formula; case; theory; remark; Gibbs energy of the product complex relative to the separated reactants (25 °C) [kJ/mol]
the aqueous cleavage of the Si-N bond of Si(NH2)3-NH2 (a cluster model of silicon nitride) by F⁻; 6 further explicit waters, etchant at 1 mol/L, associative path; r2SCAN-D4/SMD//B3LYP-D4; this method missed its lab check; -46.2